Computed values

* pyrochlore Bi2O7Ru2: SCAN mean atomic volume 12.5 Å³/atom